Simulation summary

tetragonal GePd8 (#139) was studied in GGA-PBEsol, where its lowest optical phonon at the zone centre (negative if imaginary) equals 100.5 cm⁻¹. Within WC, an isolated sheet of Cl2Mg (strained -0.5% along both in-plane axes) is found to have a lowest optical phonon at the zone centre (negative if imaginary) of 157.2 cm⁻¹. LiBa2AuAs2 (P-6m2) was studied in GGA-PBEsol, where its lowest optical phonon at the zone centre (negative if imaginary) equals 63.17 cm⁻¹. Within GGA-PBEsol, Hf4CB (I41md) is found to have a lowest optical phonon at the zone centre (negative if imaginary) of 11.84 cm⁻¹. tetragonal AlAu3Si4Sr2 (#115) was studied in SevenNet-l3i5 (machine-learned potential), where its lowest optical phonon at the zone centre (negative if imaginary) equals 36.11 cm⁻¹. orthorhombic CdCu2GeSe2Te2 (#42) was studied in PET-OMAD-S (machine-learned potential), where its lowest optical phonon at the zone centre (negative if imaginary) equals 40.81 cm⁻¹. Within PET-MAD-S 1.6 (machine-learned potential), BaLi4Sb2 (R-3m) is found to have a lowest optical phonon at the zone centre (negative if imaginary) of 61.64 cm⁻¹. Within PET-MAD-S 1.6 (machine-learned potential), Ba3W2N6 (I4/mmm) is found to have a lowest optical phonon at the zone centre (negative if imaginary) of -198.2 cm⁻¹. Within PET-OMat-S (machine-learned potential), BaAu2As2 (P21/m) is found to have a lowest optical phonon at the zone centre (negative if imaginary) of 27.09 cm⁻¹. Within MACE-MPA-0 (machine-learned potential), K5PtCuO2 (P4/mmm) is found to have a lowest optical phonon at the zone centre (negative if imaginary) of 16.92 cm⁻¹. Within LDA, orthorhombic CO2 (#60) (under 3 GPa pressure) is found to have a lowest optical phonon at the zone centre (negative if imaginary) of 16.96 cm⁻¹. Within PET-OMat-S (machine-learned potential), orthorhombic CoFePt (#62) is found to have a lowest optical phonon at the zone centre (negative if imaginary) of 86.43 cm⁻¹. Within SevenNet-l3i5 (machine-learned potential), NaLiGeTeO6 (R3) is found to have a lowest optical phonon at the zone centre (negative if imaginary) of 157.2 cm⁻¹. Within SevenNet-l3i5 (machine-learned potential), tetragonal Pt2Si2Zr (#139) is found to have a lowest optical phonon at the zone centre (negative if imaginary) of 26.00 cm⁻¹. Within GGA-PBEsol, W2NbGe2 (P4/mbm) is found to have a lowest optical phonon at the zone centre (negative if imaginary) of -38.15 cm⁻¹. Within GGA-PBEsol, tetragonal GeNi5Si (#123) is found to have a lowest optical phonon at the zone centre (negative if imaginary) of 142.5 cm⁻¹. ZnY2GeN4 (I-42m) was studied in GGA-PBEsol, where its lowest optical phonon at the zone centre (negative if imaginary) equals 142.9 cm⁻¹. rhombohedral CeMgOP (#166) was studied in MACE-MPA-0 (machine-learned potential), where its lowest optical phonon at the zone centre (negative if imaginary) equals 86.62 cm⁻¹. rhombohedral Cd4HgSe2Te3 (#160) was studied in Stillinger-Weber (force field), where its lowest optical phonon at the zone centre (negative if imaginary) equals 28.92 cm⁻¹. orthorhombic IrNi5TaTi (#25) was studied in PET-OMat-S (machine-learned potential), where its lowest optical phonon at the zone centre (negative if imaginary) equals 117.8 cm⁻¹. monoclinic CdPb4STe6Zn2 (#8) was studied in PET-MAD-S 1.6 (machine-learned potential), where its lowest optical phonon at the zone centre (negative if imaginary) equals 26.10 cm⁻¹. RuNiSi (P4/nmm) was studied in GGA-PBEsol, where its lowest optical phonon at the zone centre (negative if imaginary) equals 126.4 cm⁻¹. rhombohedral AgAl4Au3O8 (#166) was studied in GGA-PBEsol, where its lowest optical phonon at the zone centre (negative if imaginary) equals 88.88 cm⁻¹. Within GFN1-xTB (tight binding), trigonal Al2AsIn4P5 (#156) is found to have a lowest optical phonon at the zone centre (negative if imaginary) of 25.88 cm⁻¹. LiLaNiSi (F-43m) was studied in MACE-MPA-0 (machine-learned potential), where its lowest optical phonon at the zone centre (negative if imaginary) equals 103.6 cm⁻¹. Within r²SCAN+D3(BJ), C7H3IN4 (P21) (at 3 GPa) is found to have a lowest optical phonon at the zone centre (negative if imaginary) of 40.03 cm⁻¹. Within r²SCAN+D3(BJ), C10H2I2O2S2 (P21/c) (at 1.5 GPa) is found to have a lowest optical phonon at the zone centre (negative if imaginary) of 14.06 cm⁻¹. rhombohedral CuTi2V3 (#166) was studied in HSEsol, where its lowest optical phonon at the zone centre (negative if imaginary) equals 113.8 cm⁻¹. Within PET-OMat-S (machine-learned potential), HfNb3Mo2Ge4 (Amm2) is found to have a lowest optical phonon at the zone centre (negative if imaginary) of 89.87 cm⁻¹. triclinic C12H4I4O2S4 (#2) was studied in optPBE-vdW, where its lowest optical phonon at the zone centre (negative if imaginary) equals 31.90 cm⁻¹. Within MACE-MPA-0 (machine-learned potential), ZrRu5Si4 (P4/mmm) is found to have a lowest optical phonon at the zone centre (negative if imaginary) of 51.67 cm⁻¹. Within MACE-MPA-0 (machine-learned potential), tetragonal Ga2NiRu2 (#107) is found to have a lowest optical phonon at the zone centre (negative if imaginary) of 103.0 cm⁻¹.